Calculated properties

Q: What does HISS + one-dimensional multiphonon theory with HSE06 coupling give for Sn on Hf's site next to interstitial H in monoclinic HfO2 (P21/c) (net spin 1 μB at charge 0 and 0 μB at charge -1, in a metastable form at charge -1) (remark: one charge is never the lowest (negative U); such values missed their lab check badly, and real capture can be far faster)?
A: The electron capture cross section by direct multiphonon emission at 300 K for the defect in charge state 0 is 3.1e-15 cm².

Task: estimate the r2SCAN + one-dimensional multiphonon theory with HSE06 coupling result for the Mn interstitial next to Ga on a lattice site (Mn_i–Ga_Si) in diamond cubic elemental silicon (M_tot = 5 μ_B at q = +1, M_tot = 4 μ_B at q = 0) (remark: the carrier changes its orbital on the way; other routes probably dominate; such values missed their lab check badly, and real capture can be far faster).
Answer: σp (direct multiphonon, 300 K, q = 0) 4.4e-20 cm²

Q: What does HSE06 + one-dimensional multiphonon theory give for a substitutional vanadium impurity at the Ti site in anatase titanium(IV) oxide (I4_1/amd, no. 141) (M_tot = 1 μ_B at q = +2, M_tot = 0 μ_B at q = +1) (remark: the same atoms are lower as another defect; other routes probably dominate; such values missed their lab check badly, and real capture can be far faster)?
A: The electron capture cross section by direct multiphonon emission at 300 K for the defect in charge state +2 is 4.4e-19 cm², the electron capture cross section by direct multiphonon emission at 150 K for the defect in charge state +2 is 1.2e-19 cm², the electron capture cross section by direct multiphonon emission at 450 K for the defect in charge state +2 is 2e-18 cm², the Cn (300 K, direct multiphonon capture, defect charge q = +2 before capture) is 5.6e-12 cm³/s and the thermal activation energy of σn near 300 K, electron capture at q = +2 is 0.08 eV.

Task: estimate the HSE06 + one-dimensional multiphonon theory result for a substitutional Pt impurity at the Al site (PtAl) in w-aluminium nitride (M_tot = 2 μ_B at q = +1, M_tot = 3 μ_B at q = 0) (remark: from an extrapolated curve; depends on where the coupling is taken; such values missed their lab check badly, and real capture can be far faster).
Answer: σp (direct multiphonon, 300 K, q = 0) 1e-16 cm², σp (direct multiphonon, 150 K, q = 0) 6e-17 cm², σp (direct multiphonon, 450 K, q = 0) 1.9e-16 cm², hole trapping coefficient at 300 K via direct multiphonon emission, trap charge state 0 prior to capture 9.4e-10 cm³/s and Ea(σp) near 300 K, q = 0 before capture 0.03 eV

Task: estimate the HISS + one-dimensional multiphonon theory with HSE06 coupling result for a missing In atom next to a substitutional Ga impurity at the In site (VIn–GaIn) in bixbyite diindium trioxide (In sites: CN = 6 to O, d_avg = 2.19 Å, and CN = 6 to O, d_avg = 2.19 Å, M = 2 μB (q = +1), 1 μB (q = 0)) (remark: the same atoms are lower as another defect; the host also self-traps holes; from an extrapolated curve; such values missed their lab check badly, and real capture can be far faster).
Answer: σp (direct multiphonon, 300 K, q = 0) 2.8e-15 cm²

Task: estimate the DD-r2SCAN + one-dimensional multiphonon theory with HSE06 coupling result for a substitutional C impurity at the B site (CB) in h-boron nitride (P6_3/mmc, no. 194) (M_tot = 1 μ_B at q = 0, M_tot = 0 μ_B at q = -1) (remark: near or past the s-wave limit, so it only shows fast capture; such values missed their lab check badly, and real capture can be far faster).
Answer: electron capture cross section by direct multiphonon emission at 300 K for the defect in charge state 0 1e-13 cm²

Task: estimate the HSE06 + one-dimensional multiphonon theory result for a substitutional Re impurity at the Cd site (ReCd) in zinc-blende cadmium(II) telluride (net spin moment: 4 μB for charge +1, 5 μB for charge 0, metastable defect configuration for charge +1) (remark: from an extrapolated curve; such values missed their lab check badly, and real capture can be far faster).
Answer: σp (direct multiphonon, 300 K, q = 0) 1.3e-15 cm², σp (direct multiphonon, 150 K, q = 0) 9.2e-17 cm², σp (direct multiphonon, 450 K, q = 0) 3.2e-15 cm², hole trapping coefficient at 300 K via direct multiphonon emission, trap charge state 0 prior to capture 1.7e-08 cm³/s and Ea(σp) near 300 K, q = 0 before capture 0.07 eV

Q: What does HISS + one-dimensional multiphonon theory with HSE06 coupling give for Pd on Ti's site in tetragonal SrTiO3 (I4/mcm) (net spin 1 μB at charge -1 and 2 μB at charge -2) (remark: the carrier changes its orbital on the way; depends on the cell's size; may include a distortion of the host itself; such values missed their lab check badly, and real capture can be far faster)?
A: The electron capture cross section by direct multiphonon emission at 300 K for the defect in charge state -1 is 4.4e-16 cm².

Task: estimate the HISS + one-dimensional multiphonon theory with HSE06 coupling result for C on La's site in hexagonal La2O3 (P-3m1) (net spin 1 μB at charge -4 and 0 μB at charge -5) (remark: the same atoms are lower as another defect; an unsure charge correction; the repulsion is overstated; such values missed their lab check badly, and real capture can be far faster).
Answer: electron capture cross section by direct multiphonon emission at 300 K for the defect in charge state -4 4e-19 cm²

Task: estimate the HISS + one-dimensional multiphonon theory with HSE06 coupling result for a missing Si atom next to a substitutional P impurity at the Ge site (VSi–PGe) in zinc-blende SiGe (F-43m, no. 216) (ordered-alloy cell, N↑ − N↓ equivalent to 0 μB with defect charge +1 and 1 μB with defect charge 0) (remark: the carrier changes its orbital on the way; from an extrapolated curve; such values missed their lab check badly, and real capture can be far faster).
Answer: σp (direct multiphonon, 300 K, q = 0) 3.9e-14 cm²

Task: estimate the DD-r2SCAN + one-dimensional multiphonon theory with HSE06 coupling result for a missing Ga atom next to a substitutional Hf impurity at the Ga site (VGa–HfGa) in β-gallium sesquioxide (C2/m, no. 12) (4-fold O-coordinated Ga site (mean distance 1.84 Å) and 4-fold O-coordinated Ga site (mean distance 1.84 Å), total magnetic moment 1 μB for q = -1 and 0 μB for q = -2, metastable configuration for q = -2) (remark: it has rearranged away from the named sites; one charge is never the lowest (negative U); the host also self-traps holes; from an extrapolated curve; other routes probably dominate; such values missed their lab check badly, and real capture can be far faster).
Answer: σp (direct multiphonon, 300 K, q = -2) 7.2e-19 cm²

Q: What does DD-r2SCAN + one-dimensional multiphonon theory with HSE06 coupling give for the H interstitial next to a substitutional Zr impurity at the Si site (H_i–Zr_Si) in low quartz (silicon(IV) oxide) (net spin moment: 1 μB for charge 0, 0 μB for charge -1, metastable defect configuration for charge -1) (remark: one charge is never the lowest (negative U); one vibration describes it poorly; such values missed their lab check badly, and real capture can be far faster)?
A: The electron capture cross section by direct multiphonon emission at 300 K for the defect in charge state 0 is 8e-14 cm².

Task: estimate the HSE06 + one-dimensional multiphonon theory result for the H interstitial next to a substitutional P impurity at the N site (H_i–P_N) in α-gallium mononitride (net spin moment: 1 μB for charge 0, 0 μB for charge -1, metastable defect configuration for charge 0) (remark: one charge is never the lowest (negative U); such values missed their lab check badly, and real capture can be far faster).
Answer: electron capture cross section by direct multiphonon emission at 300 K for the defect in charge state 0 7.5e-15 cm², electron capture cross section by direct multiphonon emission at 150 K for the defect in charge state 0 6.8e-15 cm², electron capture cross section by direct multiphonon emission at 450 K for the defect in charge state 0 8.2e-15 cm², Cn (300 K, direct multiphonon capture, defect charge q = 0 before capture) 1.9e-07 cm³/s and thermal activation energy of σn near 300 K, electron capture at q = 0 0.01 eV

Q: What does HSE06 + one-dimensional multiphonon theory give for a substitutional Ni impurity at the B site (NiB) in cubic boron monoarsenide (F-43m, no. 216) (M_tot = 2 μ_B at q = -1, M_tot = 1 μ_B at q = -2) (remark: the carrier changes its orbital on the way; from an extrapolated curve; such values missed their lab check badly, and real capture can be far faster)?
A: The electron capture cross section by direct multiphonon emission at 300 K for the defect in charge state -1 is 4.1e-17 cm², the electron capture cross section by direct multiphonon emission at 150 K for the defect in charge state -1 is 1.2e-17 cm², the electron capture cross section by direct multiphonon emission at 450 K for the defect in charge state -1 is 6.4e-17 cm², the Cn (300 K, direct multiphonon capture, defect charge q = -1 before capture) is 8.1e-10 cm³/s and the thermal activation energy of σn near 300 K, electron capture at q = -1 is 0.03 eV.

Task: estimate the DD-r2SCAN + one-dimensional multiphonon theory with HSE06 coupling result for a substitutional Cu impurity at the Hf site (CuHf) in hafnium(IV) silicate (I4_1/amd, no. 141) (M_tot = 3 μ_B at q = 0, M_tot = 2 μ_B at q = -1) (remark: the same atoms are lower as another defect; the spin is unsure; the carrier moves to other atoms on the way, and a lower barrier may exist; near or past the s-wave limit, so it only shows fast capture; such values missed their lab check badly, and real capture can be far faster).
Answer: σp (direct multiphonon, 300 K, q = -1) 5.2e-15 cm²

Task: estimate the r2SCAN + one-dimensional multiphonon theory with HSE06 coupling result for a substitutional Se impurity at the O site (SeO) in monoclinic zirconium(IV) oxide (on O bonded to 3 Zr at 2.09 Å on average, magnetization 1 μB per cell at charge +1 and 0 μB per cell at charge 0) (remark: it has rearranged away from the named sites; one charge is never the lowest (negative U); other routes probably dominate; depends on where the coupling is taken; such values missed their lab check badly, and real capture can be far faster).
Answer: electron capture cross section by direct multiphonon emission at 300 K for the defect in charge state +1 4.4e-20 cm²

Task: estimate the HSE06 + one-dimensional multiphonon theory result for the C self-interstitial next to the C self-interstitial (C_i–C_i) in 4H-carborundum (M_tot = 0 μ_B at q = +2, M_tot = 1 μ_B at q = +1) (remark: from an extrapolated curve; other routes probably dominate; such values missed their lab check badly, and real capture can be far faster).
Answer: electron capture cross section by direct multiphonon emission at 300 K for the defect in charge state +2 1.5e-22 cm², electron capture cross section by direct multiphonon emission at 150 K for the defect in charge state +2 1.1e-22 cm², electron capture cross section by direct multiphonon emission at 450 K for the defect in charge state +2 6.4e-22 cm², Cn (300 K, direct multiphonon capture, defect charge q = +2 before capture) 3e-15 cm³/s and thermal activation energy of σn near 300 K, electron capture at q = +2 0.06 eV

Task: estimate the HISS + one-dimensional multiphonon theory with HSE06 coupling result for interstitial Rh in zinc-blende GaAs (F-43m) (net spin 2 μB at charge +1 and 1 μB at charge 0) (remark: from an extrapolated curve; other routes probably dominate; such values missed their lab check badly, and real capture can be far faster).
Answer: σp (direct multiphonon, 300 K, q = 0) 1.1e-22 cm²

Task: estimate the DD-r2SCAN + one-dimensional multiphonon theory with HSE06 coupling result for a substitutional Co impurity at the Y site (CoY) in bixbyite yttrium sesquioxide (on Y bonded to 6 O at 2.28 Å on average, magnetization 4 μB per cell at charge 0 and 3 μB per cell at charge -1) (remark: a real capture probably passes through an excited state; the host also self-traps holes; such values missed their lab check badly, and real capture can be far faster).
Answer: σp (direct multiphonon, 300 K, q = -1) 1.9e-17 cm²

Task: estimate the r2SCAN + one-dimensional multiphonon theory with HSE06 coupling result for Ag on Zn's site next to a vacancy of Zn in wurtzite ZnO (P63mc) (net spin 1 μB at charge -2 and 0 μB at charge -3) (remark: the pair isn't bound at some charges; one charge would lose its carrier to a band; from an extrapolated curve; other routes probably dominate; depends on where the coupling is taken; such values missed their lab check badly, and real capture can be far faster).
Answer: σp (direct multiphonon, 300 K, q = -3) 1.9e-17 cm²

Task: estimate the DD-r2SCAN + one-dimensional multiphonon theory with HSE06 coupling result for a substitutional Sb impurity at the Si site (SbSi) in disilicon dinitride oxide (Cmc2_1, no. 36) (M_tot = 0 μ_B at q = +1, M_tot = 1 μ_B at q = 0) (remark: such values missed their lab check badly, and real capture can be far faster).
Answer: σp (direct multiphonon, 300 K, q = 0) 5.6e-23 cm²

Task: estimate the DD-r2SCAN + one-dimensional multiphonon theory with HSE06 coupling result for a substitutional Ta impurity at the Hf site (TaHf) in hafnium zirconate (Pc, no. 7) (M_tot = 2 μ_B at q = -1, M_tot = 1 μ_B at q = -2) (remark: one charge is never the lowest (negative U); from an extrapolated curve; such values missed their lab check badly, and real capture can be far faster).
Answer: electron capture cross section by direct multiphonon emission at 300 K for the defect in charge state -1 1.2e-20 cm²

Q: What does HISS + one-dimensional multiphonon theory with HSE06 coupling give for a substitutional Ge impurity at the Al site (GeAl) in alpha-aluminum(III) oxide (M_tot = 1 μ_B at q = -2, M_tot = 0 μ_B at q = -3) (remark: one charge is never the lowest (negative U); one vibration describes it poorly; depends on where the coupling is taken; such values missed their lab check badly, and real capture can be far faster)?
A: The electron capture cross section by direct multiphonon emission at 300 K for the defect in charge state -2 is 3.1e-20 cm².

Task: estimate the r2SCAN + one-dimensional multiphonon theory with HSE06 coupling result for a substitutional F impurity at the O site (FO) in C-type scandium sesquioxide (M_tot = 1 μ_B at q = 0, M_tot = 0 μ_B at q = -1) (remark: one charge would lose its carrier to a band; such values missed their lab check badly, and real capture can be far faster).
Answer: electron capture cross section by direct multiphonon emission at 300 K for the defect in charge state 0 4.6e-20 cm²

Q: What does DD-r2SCAN + one-dimensional multiphonon theory with HSE06 coupling give for Pt on Mg's site in MgO (Fm-3m) (net spin 2 μB at charge 0 and 1 μB at charge -1) (remark: from an extrapolated curve; such values missed their lab check badly, and real capture can be far faster)?
A: The electron capture cross section by direct multiphonon emission at 300 K for the defect in charge state 0 is 4.7e-16 cm².

Task: estimate the HSE06 + one-dimensional multiphonon theory result for a missing N atom next to a substitutional C impurity at the N site (VN–CN) in beta-trisilicon tetranitride (N sites: CN = 3 to Si, d_avg = 1.74 Å, and CN = 3 to Si, d_avg = 1.74 Å, M = 0 μB (q = -2), 1 μB (q = -3)) (remark: the pair isn't bound at some charges; the repulsion is overstated; depends on where the coupling is taken; such values missed their lab check badly, and real capture can be far faster).
Answer: electron capture cross section by direct multiphonon emission at 300 K for the defect in charge state -2 2.7e-24 cm², electron capture cross section by direct multiphonon emission at 450 K for the defect in charge state -2 2.9e-23 cm², Cn (300 K, direct multiphonon capture, defect charge q = -2 before capture) 3.8e-17 cm³/s and thermal activation energy of σn near 300 K, electron capture at q = -2 0.16 eV

Q: What does DD-r2SCAN + one-dimensional multiphonon theory with HSE06 coupling give for a substitutional Rh impurity at the Ga site (RhGa) in CuAu-I ordered InGaAs2 (M_tot = 1 μ_B at q = +1, M_tot = 2 μ_B at q = 0) (remark: the spin is unsure; other routes probably dominate; depends on where the coupling is taken; such values missed their lab check badly, and real capture can be far faster)?
A: The electron capture cross section by direct multiphonon emission at 300 K for the defect in charge state +1 is 5.9e-22 cm².

Q: What does HSE06 + one-dimensional multiphonon theory give for Re on Ga's site in zinc-blende GaP (F-43m) (net spin 1 μB at charge +1 and 0 μB at charge 0) (remark: from an extrapolated curve; other routes probably dominate; such values missed their lab check badly, and real capture can be far faster)?
A: The σp (direct multiphonon, 300 K, q = 0) is 3.9e-20 cm², the σp (direct multiphonon, 150 K, q = 0) is 1.2e-20 cm², the σp (direct multiphonon, 450 K, q = 0) is 1e-19 cm², the hole trapping coefficient at 300 K via direct multiphonon emission, trap charge state 0 prior to capture is 5.5e-13 cm³/s and the Ea(σp) near 300 K, q = 0 before capture is 0.06 eV.